amorphous In-Ga oxide (In:Ga = 1:5), O atom (bonded to 3 Ga; 2.20 Å from the defect) at an O vacancy (charge 0; the missing O was bonded to 1 In and 2 Ga; nearest metals Ga at 1.5 Å, In at 1.8 Å, Ga at 2.3 Å, Ga at 3.2 Å and Ga at 3.4 Å); r2SCAN (remark: not checked against measurements; a learned potential made the glass; with the core hole its sign may differ); initial-state chemical shift of the O 1s binding energy from its mean in the defect-free film: 0.78 eV; initial-state chemical shift of the O 1s XPS binding energy from the same atom's defect-free value: 0.34 eV
amorphous GaZnO_x (Ga/Zn = 1/5), O atom (bonded to 1 Ga and 2 Zn; 2.35 Å from the defect) at an O vacancy holding one H (charge -1; as H on metal; the missing O was bonded to 1 Ga and 3 Zn; nearest metals Zn at 1.6 Å, Zn at 2.2 Å, Zn at 2.2 Å, Ga at 2.3 Å and Zn at 3.3 Å); r2SCAN (remark: not checked against measurements; a learned potential made the glass; it may ionize in a larger cell; metals trap two of the electrons, and in HSE06 such forms are almost never as stable as charge +1; without the cell's charged background, about 0.2 eV higher per unit of positive charge; with the core hole its sign may differ); initial-state chemical shift of the O 1s binding energy from its mean in the defect-free film: -0.11 eV; initial-state chemical shift of the O 1s XPS binding energy from the same atom's defect-free value: 0.31 eV
amorphous 2:1:2 indium-gallium-zinc oxide, O atom (bonded to 2 In and 2 Zn; 3.59 Å from the defect) at an O vacancy (charge +2; the missing O was bonded to 2 In and 1 Zn; nearest metals In at 1.7 Å, In at 2.4 Å, Zn at 2.8 Å, Ga at 3.1 Å and Zn at 3.5 Å); r2SCAN (remark: not checked against measurements; a learned potential made the glass; without the cell's charged background, about 0.2 eV higher per unit of positive charge; with the core hole its sign may differ); initial-state chemical shift of the O 1s binding energy from its mean in the defect-free film: -0.13 eV; initial-state chemical shift of the O 1s XPS binding energy from the same atom's defect-free value: 0.14 eV
amorphous 3:1:1 indium-gallium-zinc oxide, O atom (bonded to 2 In, 1 Ga and 1 Zn; 2.63 Å from the defect) at an O vacancy (charge 0; the missing O was bonded to 2 In, 1 Ga and 1 Zn; nearest metals Ga at 1.4 Å, In at 2.0 Å, In at 2.2 Å, Zn at 2.6 Å and Ga at 3.2 Å); r2SCAN (remark: not checked against measurements; a learned potential made the glass; it may ionize in a larger cell; with the core hole its sign may differ); initial-state chemical shift of the O 1s binding energy from its mean in the defect-free film: 0.26 eV; initial-state chemical shift of the O 1s XPS binding energy from the same atom's defect-free value: -0.03 eV
amorphous InGaO_x (In/Ga = 1/2), O atom (bonded to 3 Ga; 3.98 Å from the defect) at an O vacancy holding two H (charge 0; as two H on metals; the missing O was bonded to 3 Ga; nearest metals Ga at 1.9 Å, Ga at 2.3 Å, Ga at 2.7 Å, Ga at 3.0 Å and Ga at 3.3 Å); r2SCAN (remark: not checked against measurements; a learned potential made the glass; includes a lasting rearrangement of the glass; with the core hole its sign may differ); initial-state chemical shift of the O 1s binding energy from its mean in the defect-free film: 0.30 eV; initial-state chemical shift of the O 1s XPS binding energy from the same atom's defect-free value: 0.45 eV
amorphous GaZnO_x (Ga/Zn = 5/1), O atom (bonded to 3 Ga; 2.80 Å from the defect) at an O vacancy holding two H (charge 0; as two H on metals; the missing O was bonded to 3 Ga; nearest metals Ga at 1.8 Å, Ga at 2.1 Å, Ga at 2.2 Å, Ga at 3.1 Å and Zn at 3.4 Å); r2SCAN (remark: not checked against measurements; a learned potential made the glass; with the core hole its sign may differ); initial-state chemical shift of the O 1s binding energy from its mean in the defect-free film: 0.23 eV; initial-state chemical shift of the O 1s XPS binding energy from the same atom's defect-free value: 0.24 eV
amorphous 2:3:1 indium-gallium-zinc oxide, O atom (bonded to 2 In and 1 Ga; 3.11 Å from the defect) at interstitial H (charge -1; as a hydroxyl; nearest metals Ga at 2.3 Å, Zn at 2.5 Å, Zn at 2.8 Å, Ga at 2.9 Å and In at 2.9 Å); r2SCAN (remark: not checked against measurements; a learned potential made the glass; it may ionize in a larger cell; metals trap two of the electrons, and in HSE06 such forms are almost never as stable as charge +1; without the cell's charged background, about 0.2 eV higher per unit of positive charge; with the core hole its sign may differ); initial-state chemical shift of the O 1s binding energy from its mean in the defect-free film: -0.35 eV; initial-state chemical shift of the O 1s XPS binding energy from the same atom's defect-free value: -0.36 eV
amorphous 1:4:1 indium-gallium-zinc oxide, O atom (bonded to 3 Ga and 1 Zn; 2.39 Å from the defect) at an O vacancy holding two H (charge +2; as one H on metal and a hydroxyl; the missing O was bonded to 1 In, 1 Ga and 2 Zn; nearest metals Zn at 1.9 Å, Zn at 2.0 Å, Ga at 2.2 Å, In at 2.4 Å and Ga at 3.5 Å); r2SCAN (remark: not checked against measurements; a learned potential made the glass; the structure isn't a minimum in HSE06; without the cell's charged background, about 0.2 eV higher per unit of positive charge; with the core hole its sign may differ); initial-state chemical shift of the O 1s binding energy from its mean in the defect-free film: 0.85 eV; initial-state chemical shift of the O 1s XPS binding energy from the same atom's defect-free value: 0.45 eV
amorphous GaZnO_x (Ga/Zn = 1/1), O atom (bonded to 2 Ga and 1 Zn; 2.94 Å from the defect) at an O vacancy with one H 2.4 Å away (charge -1; as H on metal; the missing O was bonded to 1 Ga and 2 Zn; the metals nearest to the vacant site are Ga at 1.4 Å, Zn at 1.6 Å, Zn at 1.7 Å, Ga at 3.3 Å and Ga at 3.4 Å); r2SCAN (remark: not checked against measurements; a learned potential made the glass; metals trap two of the electrons; without the cell's charged background, about 0.2 eV higher per unit of positive charge; with the core hole its sign may differ); initial-state chemical shift of the O 1s binding energy from its mean in the defect-free film: -0.40 eV; initial-state chemical shift of the O 1s XPS binding energy from the same atom's defect-free value: -0.11 eV
amorphous GaZnO_x (Ga/Zn = 1/2), O atom (bonded to 1 Ga and 2 Zn; 2.96 Å from the defect) at interstitial H (charge -1; as H on metal; nearest metals Zn at 1.6 Å, Zn at 1.7 Å, Ga at 2.7 Å, Zn at 3.0 Å and Ga at 3.5 Å); r2SCAN (remark: not checked against measurements; a learned potential made the glass; usually not the lowest form at this charge; includes a lasting rearrangement of the glass; without the cell's charged background, about 0.2 eV higher per unit of positive charge; with the core hole its sign may differ); initial-state chemical shift of the O 1s binding energy from its mean in the defect-free film: -0.19 eV; initial-state chemical shift of the O 1s XPS binding energy from the same atom's defect-free value: -0.15 eV
amorphous In-Ga-Zn oxide (In:Ga:Zn = 2:1:3), O atom (bonded to 2 In, 1 Ga and 1 Zn; 3.28 Å from the defect) at an O vacancy (charge +2; the missing O was bonded to 1 In, 1 Ga and 2 Zn; nearest metals Zn at 2.2 Å, Ga at 2.3 Å, Zn at 2.4 Å, In at 2.6 Å and Zn at 3.4 Å); r2SCAN (remark: not checked against measurements; a learned potential made the glass; without the cell's charged background, about 0.2 eV higher per unit of positive charge; with the core hole its sign may differ); initial-state chemical shift of the O 1s binding energy from its mean in the defect-free film: 0.09 eV; initial-state chemical shift of the O 1s XPS binding energy from the same atom's defect-free value: 0.07 eV
amorphous 3:2:1 indium-gallium-zinc oxide, O atom (bonded to 2 In and 2 Ga; 3.98 Å from the defect) at interstitial H (charge -1; as H on metal; nearest metals Ga at 1.7 Å, In at 2.1 Å, In at 2.1 Å, In at 2.9 Å and Ga at 3.2 Å); r2SCAN (remark: not checked against measurements; a learned potential made the glass; usually not the lowest form at this charge; without the cell's charged background, about 0.2 eV higher per unit of positive charge; with the core hole its sign may differ); initial-state chemical shift of the O 1s binding energy from its mean in the defect-free film: 0.65 eV; initial-state chemical shift of the O 1s XPS binding energy from the same atom's defect-free value: 0.03 eV
amorphous 5:1:3 indium-gallium-zinc oxide, O atom (neighbours Zn at 1.92 Å (which has 4 O), Zn at 1.97 Å (4 O), Zn at 2.00 Å (4 O), In at 2.32 Å (6 O)), non-defective cell, melt-quench realization 5; r2SCAN (remark: not checked against measurements; a learned potential made the glass); initial-state chemical shift of the O 1s binding energy from its mean in the defect-free film: 0.00 eV
amorphous InGaO_x (In/Ga = 3/1), O atom (bonded to 3 In; 2.14 Å from the defect) at interstitial H (charge +1; as a hydroxyl; nearest metals In at 2.5 Å, In at 2.7 Å, In at 2.9 Å, In at 3.0 Å and In at 3.1 Å); r2SCAN (remark: not checked against measurements; a learned potential made the glass; without the cell's charged background, about 0.2 eV higher per unit of positive charge; with the core hole its sign may differ); initial-state chemical shift of the O 1s binding energy from its mean in the defect-free film: 0.11 eV; initial-state chemical shift of the O 1s XPS binding energy from the same atom's defect-free value: 0.22 eV
amorphous InZnO_x (In/Zn = 1/5), O atom (bonded to 4 Zn; 3.36 Å from the defect) at an O vacancy (charge +2; the missing O was bonded to 2 In and 2 Zn; nearest metals Zn at 2.0 Å, In at 2.4 Å, Zn at 2.6 Å, In at 2.9 Å and Zn at 3.3 Å); r2SCAN (remark: not checked against measurements; a learned potential made the glass; without the cell's charged background, about 0.2 eV higher per unit of positive charge; with the core hole its sign may differ); initial-state chemical shift of the O 1s binding energy from its mean in the defect-free film: 0.36 eV; initial-state chemical shift of the O 1s XPS binding energy from the same atom's defect-free value: 0.37 eV
amorphous In-Zn oxide (In:Zn = 1:3), O atom (bonded to 4 Zn; 2.41 Å from the defect) at interstitial H (charge -1; as a hydroxyl; nearest metals Zn at 2.4 Å, Zn at 2.4 Å, Zn at 2.7 Å, Zn at 2.8 Å and Zn at 2.9 Å); r2SCAN (remark: not checked against measurements; a learned potential made the glass; it may ionize in a larger cell; metals trap two of the electrons, and in HSE06 such forms are almost never as stable as charge +1; includes a lasting rearrangement of the glass; without the cell's charged background, about 0.2 eV higher per unit of positive charge; with the core hole its sign may differ); initial-state chemical shift of the O 1s binding energy from its mean in the defect-free film: -0.01 eV; initial-state chemical shift of the O 1s XPS binding energy from the same atom's defect-free value: -0.13 eV
amorphous In-Zn oxide (In:Zn = 2:1), O atom (bonded to 4 In; 2.91 Å from the defect) at an O vacancy holding two H (charge 0; as two H on metals; the missing O was bonded to 4 In; nearest metals In at 1.7 Å, In at 2.4 Å, In at 2.4 Å, In at 2.8 Å and Zn at 3.7 Å); r2SCAN (remark: not checked against measurements; a learned potential made the glass; includes a lasting rearrangement of the glass; with the core hole its sign may differ); initial-state chemical shift of the O 1s binding energy from its mean in the defect-free film: 0.43 eV; initial-state chemical shift of the O 1s XPS binding energy from the same atom's defect-free value: 0.32 eV
glassy Ga2O3, O atom (bonded to 3 Ga; 3.88 Å from the defect) at interstitial H (charge -1; as a hydroxyl; nearest metals Ga at 2.5 Å, Ga at 2.6 Å, Ga at 2.9 Å, Ga at 3.2 Å and Ga at 3.2 Å); r2SCAN (remark: not checked against measurements; a learned potential made the glass; it may ionize in a larger cell; metals trap two of the electrons; without the cell's charged background, about 0.2 eV higher per unit of positive charge; with the core hole its sign may differ); initial-state chemical shift of the O 1s binding energy from its mean in the defect-free film: -0.07 eV; initial-state chemical shift of the O 1s XPS binding energy from the same atom's defect-free value: -0.01 eV
amorphous InZnO_x (In/Zn = 5/1), O atom (bonded to 3 In; 3.46 Å from the defect) at an O vacancy (charge +2; the missing O was bonded to 3 In; nearest metals In at 2.3 Å, In at 2.5 Å, In at 3.0 Å, In at 3.6 Å and In at 3.7 Å); r2SCAN (remark: not checked against measurements; a learned potential made the glass; includes a lasting rearrangement of the glass; without the cell's charged background, about 0.2 eV higher per unit of positive charge; with the core hole its sign may differ); initial-state chemical shift of the O 1s binding energy from its mean in the defect-free film: -0.32 eV; initial-state chemical shift of the O 1s XPS binding energy from the same atom's defect-free value: -0.20 eV
amorphous InZnO_x (In/Zn = 1/1), O atom (bonded to 4 In; 3.77 Å from the defect) at interstitial H (charge +1; as a hydroxyl; nearest metals In at 2.6 Å, In at 2.6 Å, In at 2.8 Å, Zn at 2.9 Å and Zn at 3.1 Å); r2SCAN (remark: not checked against measurements; a learned potential made the glass; without the cell's charged background, about 0.2 eV higher per unit of positive charge; with the core hole its sign may differ); initial-state chemical shift of the O 1s binding energy from its mean in the defect-free film: 0.29 eV; initial-state chemical shift of the O 1s XPS binding energy from the same atom's defect-free value: 0.23 eV
amorphous GaZnO_x (Ga/Zn = 2/1), O atom (bonded to 2 Ga and 2 Zn; 2.47 Å from the defect) (the higher in shift of 2 such) at an O vacancy with one H 2.5 Å away (charge -1; as H on metal; the missing O was bonded to 2 Ga and 2 Zn; the metals nearest to the vacant site are Zn at 1.6 Å, Ga at 2.1 Å, Ga at 2.2 Å, Zn at 2.4 Å and Ga at 3.6 Å); r2SCAN (remark: not checked against measurements; a learned potential made the glass; metals trap two of the electrons; without the cell's charged background, about 0.2 eV higher per unit of positive charge; with the core hole its sign may differ); initial-state chemical shift of the O 1s binding energy from its mean in the defect-free film: -0.19 eV; initial-state chemical shift of the O 1s XPS binding energy from the same atom's defect-free value: -0.14 eV